DFT results

alpha-ZrNI in Pmmn by HSE06 => electronic permittivity 5.60, refractive index 2.37, birefringence 0.434, reflectance below the gap 0.165, electronic polarisability 10.5 Å³ per formula unit
Ag₂VO(P₂O₇) in P2₁/c by r2SCAN+U and HSE06 => electronic permittivity 3.34, ionic permittivity 5.32, refractive index 1.83, birefringence 0.057, reflectance below the gap 0.086, electronic polarisability 17.1 Å³ per formula unit
Ir₂Se₃ in R-3c by r2SCAN => electronic permittivity 19.6, ionic permittivity 1.15, refractive index 4.43, birefringence 0.072, reflectance below the gap 0.399, electronic polarisability 19.6 Å³ per formula unit
Pr₅C₂Cl₉ in P-1 by r2SCAN (remark: has imaginary modes) => electronic permittivity 4.90, refractive index 2.21, birefringence 0.258, reflectance below the gap 0.143, electronic polarisability 52.7 Å³ per formula unit, highest polar longitudinal frequency 1133 cm-1
CsNdTe₂ in R-3m by r2SCAN and r2SCAN+rVV10 => electronic permittivity 5.96, ionic permittivity 6.53, refractive index 2.44, birefringence 0.325, reflectance below the gap 0.176, electronic polarisability 24.5 Å³ per formula unit
Y₂RuO₆ in P2₁/c by HSE06 => electronic permittivity 5.49, refractive index 2.34, birefringence 0.093, reflectance below the gap 0.161, electronic polarisability 16.5 Å³ per formula unit
HoGaO₃ in Pnma by HSE06 => electronic permittivity 4.01, refractive index 2.00, birefringence 0.029, reflectance below the gap 0.111, electronic polarisability 6.48 Å³ per formula unit
Sr2GeSe4 in Ama2 by HSE06 => electronic permittivity 5.37, refractive index 2.32, birefringence 0.075, reflectance below the gap 0.158, electronic polarisability 28.5 Å³ per formula unit